Calculated properties

Mg3SeTe2 (space group P63mc) by MACE-MPA-0 (machine-learned potential) => ΔH_f -1.00 eV atom⁻¹
SnGeSiN4 (space group P21/m), (100) surface, 14.2 Å film by r2SCAN+D3(BJ) (remark: doubtful: the gap is so narrow that the bands may be crossed or inverted) => computed minimum vertical band gap 0.149 eV
W₄S₃O₅ (space group #8), isolated sheet, 1 layer by PBE+D3(BJ) => energy of cleavage 0.44 J m⁻²
ordered Ge₀.₃₇₅Si₀.₆₂₅ (space group #15), neutral Ge vacancy (VGe) (next to 1 Ge and 3 Si), 32-atom cell by PBE (remark: doubtful) => total spin magnetic moment of the cell 0.224 Bohr magnetons, maximum atom-resolved spin moment 0.049 Bohr magnetons
CrFeSeTe (space group #156) by vdW-DF-cx => electronic DOS in a window of about ±0.2 eV centered on the Fermi energy 0.512 states/eV per atom, Fermi velocity averaged over the Fermi surface 3.129 10⁵ m/s, degree of spin polarisation around E_F 75.44 %, maximum atom-resolved spin moment 3.247 Bohr magnetons
NaTaN₂ (space group #166) by HSE06@PBE => computed bandgap 2.34 eV
ordered Cd₀.₅Zn₀.₅Se₀.₅Te₀.₅ (space group #156), (112̄0) surface, 6.5 Å film by PBE => average nearest-neighbour interatomic distance 2.537 Å, slab thickness between the outermost nuclei 4.714 Å, closest atom–atom distance 2.403 Å
TaNb2Co8Ni (space group Pmm2), Mn substituting for Co (site 4 of 8), 6.25% Mn by PBE => lattice parameter a 3.636 Å, unit-cell edge length b 3.667 Å, length of lattice vector c 10.94 Å, ⟨d_NN⟩ (dopant site, 12-fold coordination) 2.589 Å, relative variation of the volume per atom 0.343 %
hexagonal WN (space group #187), (112̄0) surface, 8.6 Å film by MACE-MPA-0 (machine-learned potential) => surface formation energy 2.22 J m⁻²
Ga8P3As3Sb2 (space group Pm) by r²SCAN => lattice parameter a 6.983 Å, unit-cell edge length b 4.035 Å, length of lattice vector c 13.38 Å
NiCdSn₂ (space group #164), (101̄0) surface, 11.0 Å film by PBEsol => electronic DOS in a window of about ±0.2 eV centered on the Fermi energy 0.450 states/eV per atom
ordered Mg₀.₅Cd₀.₅SnO₃ (space group #146) by MACE-MPA-0 (machine-learned potential) => incompressibility 134 GPa